First-principles data

| formula | space group | case | observed | theory | result |
|---|---|---|---|---|---|
| RbK7SrMgW4ReO20(AsO4) | P1 | no spin | - | HSE06 hybrid DFT | calculated direct band gap 4.20 eV; ρ 3.94 g/cc |
| Mn2O6Si | P42/mnm | - | - | HSE06 hybrid DFT | calculated direct band gap 2.18 eV; ρ 5.00 g/cc; energy above the lowest-energy combination of other phases 68 meV per atom |
| Li2O5V3 | P41 | - | - | r²SCAN+U | calculated direct band gap 0.54 eV |
| InSe2Te | P42212 | - | - | r²SCAN+rVV10 | calculated direct band gap 0.78 eV |
| Ba2S5W | P21/c | - | - | r2SCAN meta-GGA | calculated direct band gap 1.48 eV |
| Na2O6TeZr | P21/c | - | - | HSE06 hybrid DFT | calculated direct band gap 4.72 eV; ρ 5.05 g/cc; energy above the lowest-energy combination of other phases -22 meV per atom |
| BaHgNaSb | P4/nmm | - | - | HSE06 hybrid DFT | calculated direct band gap 1.27 eV; calculated energy gap including spin-orbit interaction 1.12 eV |
| CaLi2NiS3 | R3m | - | - | HSE06 hybrid DFT | calculated direct band gap 3.10 eV |
| Ba2O3Zn | C2/c | - | - | HSE06 hybrid DFT | calculated direct band gap 4.42 eV |
| LiNaS | P4/nmm | - | - | HSE06 hybrid DFT | calculated direct band gap 4.28 eV |
| Ca2Si | P-62m | - | Ca2Si (Pnma): band gap = 0.9 eV (298 K, from conductivity slope or optical absorption edge, not stated which) | HSE06 hybrid DFT | calculated direct band gap 0.37 eV |
| Cs2HSb | I4mm | - | - | HSE06 hybrid DFT | calculated direct band gap 2.02 eV |
| As2CdGe2MgP2 | C2 | - | - | HSE06 hybrid DFT | calculated direct band gap 1.68 eV |
| CuMoO4 | I41md | - | - | r²SCAN+U | calculated direct band gap 1.56 eV |
| Bi2CuInO6 | P1 | - | - | r²SCAN+rVV10 | calculated direct band gap 1.03 eV |
| K3SbTe4 | I-43m | - | - | r²SCAN+rVV10 | calculated direct band gap 0.55 eV |
| Cs2KLi2I5 | Pnma | - | - | r2SCAN meta-GGA | calculated direct band gap 4.36 eV |
| GaHf3N5 | C2/m | - | - | r2SCAN meta-GGA | calculated direct band gap 1.38 eV |
| BC6N | Cc | no spin | - | r2SCAN meta-GGA | calculated direct band gap 0.45 eV |
| CoCs3Fe3O8 | P3m1 | - | - | HSE06 hybrid DFT | calculated direct band gap 2.65 eV; ρ 4.12 g/cc; energy above the lowest-energy combination of other phases 62 meV per atom |
| CaMn2O4-type Mn3O4 | - | - | - | r²SCAN+U | calculated direct band gap 1.31 eV |
| C2Sr | C2/m | - | - | HSE06 hybrid DFT | calculated direct band gap 1.19 eV |
| AgCs2HS5W | Pmm2 | - | - | HSE06 hybrid DFT | calculated direct band gap 1.51 eV; ρ 3.44 g/cc; energy above the lowest-energy combination of other phases 112 meV per atom |
| BHfO5Rh | P21/c | - | - | r2SCAN meta-GGA | calculated direct band gap 0.96 eV |
| IrNa4O4 | I4/m | - | - | HSE06 hybrid DFT | calculated direct band gap 2.42 eV |
| Bi2Se6Te | C2/m | - | - | r²SCAN+rVV10 | calculated direct band gap 0.82 eV |
| AgTe2Y | P3m1 | no spin | - | r²SCAN+rVV10 | calculated direct band gap 1.96 eV |
| CeO4Th | R-3m | - | - | HSE06 hybrid DFT | calculated direct band gap 3.61 eV |
| B3HO5 | P21 | - | - | HSE06 hybrid DFT | calculated direct band gap 9.83 eV |
| Be2C2Si | P-4m2 | - | - | HSE06 hybrid DFT | calculated direct band gap 1.79 eV |
| Al2H2Mn3O12Si | P2/m | - | - | r²SCAN+rVV10 | calculated direct band gap 1.49 eV |
| Hg2InLiS4 | I-4 | - | - | HSE06 hybrid DFT | calculated direct band gap 1.88 eV |